Calculated properties

When a neutral vacancy on the O sublattice (V_O) in LiFeAs2O7 (space group C2, monoclinic) is calculated with r²SCAN+U, the vacancy-induced change in total magnetic moment is 0.00 μB.
We ran DFT-r2SCAN on interstitial H in Y2Mg7Sn (space group P4/mmm) and found that its binding energy of a single interstitial H atom is 0.94 eV, its ΔV on adding one H atom is -2.2 Å³ and its change in total magnetic moment of the cell on adding one H atom is 1.42 μB.
We ran DFT-r2SCAN on ScS2 (space group Immm, orthorhombic) and found that its volume is 19.4 Å³ per atom.
We ran DFT-HSE06 on alpha-HgCrO4 and found that its calculated smallest direct band-gap energy E_g,dir is 3.00 eV.
We ran DFT-HSE06 on VS (space group P1, triclinic) and found that its calculated energy band gap is 1.04 eV.
When the (001) surface of Ta7C6 (space group I4/mmm) is calculated with DFT-r2SCAN, the specific surface energy is 1.84 J m⁻².
We ran DFT-r2SCAN on Cu6Au3BeZn5 (space group Imm2, orthorhombic) (slab: large) (remark: +4.28 eV on another face) and found that its r2SCAN adsorption energy of C relative to that of CO is 3.64 eV.
We ran DFT-r2SCAN on a H interstitial defect (H_i) in Sc2TiC2 (space group P-3m1, trigonal) and found that its binding energy of a single interstitial H atom is 1.12 eV, its ΔV on adding one H atom is -2.9 Å³ and its change in total magnetic moment of the cell on adding one H atom is -0.97 μB.
We ran DFT-r2SCAN on CoNi2OsRhPt4 (space group I4mm, tetragonal) and found that its K_0 is 255 GPa.
When AuHg2 (space group P63/mmc, hexagonal) is calculated with r²SCAN+rVV10, the formation energy per atom is 0.09 eV/atom.
We ran DFT-r2SCAN on UReB4 (space group Pmmm, orthorhombic) and found that its shear elastic modulus is 154 GPa and its modulus of elasticity is 376 GPa.
When a H interstitial defect (H_i) in CaY2O4 (space group Fd-3m, cubic) is calculated with r²SCAN, against HSE06's band edges, the donor CTL below the CB minimum is 1.87 eV, the deepest defect level measured from the nearest band edge is 1.87 eV, the acceptor ionisation energy (E_A − E_V) is 3.94 eV and the E_f(H_i⁺) at the VBM referenced to H2(g) is -1.76 eV.
We ran DD-r²SCANH with spin-orbit coupling on HgBeO2 (space group P21, monoclinic) and found that its calculated energy band gap is 3.06 eV.
When the (10-10) surface plane of HfTaSi (space group P-62m, hexagonal) is calculated with DFT-r2SCAN, the electron work function is 4.08 eV.
We ran DFT-r2SCAN on the (2-1-11) surface plane of Ba6OSe2F6 (space group P-31m, trigonal) and found that its r2SCAN E_ads(H2, molecular) is -0.06 eV.
We ran r²SCAN+rVV10 on LiPbZnTaO6 (space group R3, rhombohedral) and found that its crystal density is 8.13 g/cm^3, its energy above the convex hull of competing phases is 43 meV atom⁻¹ and its E_coh per atom is 5.24 eV/atom.
When GeNCl (space group R3m) is calculated with r²SCAN+rVV10, the crystal density is 4.23 g/cm^3, the energy above the convex hull of competing phases is 224 meV atom⁻¹ and the E_coh per atom is 3.79 eV/atom.
When the (10-11) surface plane of Al3C (space group R-3m, rhombohedral) is calculated with DFT-r2SCAN, the specific surface energy is 1.38 J m⁻².
We ran DFT-r2SCAN on Ta6MoN7 (space group P-62m, hexagonal) and found that its net magnetic moment μ is 0.00 Bohr magnetons per atom.
We ran r²SCAN+rVV10 on In12GeSi12Se35 (space group Cm, monoclinic) and found that its crystal density is 5.04 g/cm^3, its energy above the convex hull of competing phases is 36 meV atom⁻¹ and its E_coh per atom is 3.70 eV/atom.
When KMn4Ir2As2 (space group P4/mmm, tetragonal) is calculated with DFT-r2SCAN, the largest site-resolved magnetic moment is 3.53 μB, the magnetic polarization J is 0.00 T, the abs(P(E_F)) is 0.00 % and the energy by which FM order is favored over the best competing order is -205 meV per magnetic atom.
We ran DFT-PBEsol on RuSi (space group Pnma, orthorhombic) and found that its volume is 13.3 Å³ per atom.
We ran DFT-r2SCAN on the (110) surface plane of FeAlCrO4 (space group Imma, orthorhombic) and found that its specific surface energy is 1.35 J m⁻².
We ran DFT-HSE06 on FeC (space group F-43m) and found that its calculated smallest direct band-gap energy E_g,dir is 0.92 eV.
We ran DFT-HSE06 on Li12Mo6O23Se (space group P1, triclinic) and found that its volume is 14.0 Å³ per atom.
We ran DFT-HSE06 on La6CuW2O13Cl5 (space group P-1, triclinic) and found that its calculated energy band gap is 3.26 eV.
When the (212) surface plane of Ni4Ga2AlSi4P (space group P-42m, tetragonal) (no spin) is calculated with DFT-r2SCAN, the specific surface energy is 1.35 J m⁻².
When CaNb3C3 (space group I4132, cubic) is calculated with DFT-r2SCAN, the K_0 is 183 GPa.
We ran DFT-r2SCAN on YMgAlGeO6 (space group P21/c, monoclinic) and found that its K_0 is 126 GPa.
When a H interstitial defect (H_i) in Sn2TeBr2 (space group R-3m, rhombohedral) is calculated with the study of a defect (r²SCAN+rVV10, against HSE06's band edges), the E_form (mid-gap Fermi level, growth conditions favoring the defect) is 1.19 eV.
We ran DFT-r2SCAN on a neutral Ti vacancy in TiCoRh2 (space group P4/mmm) (Ti-rich) and found that its E_f is 4.40 eV.
We ran r²SCAN+rVV10 on (CH4)8(CS2) (space group P1, triclinic) and found that its calculated energy band gap is 4.01 eV.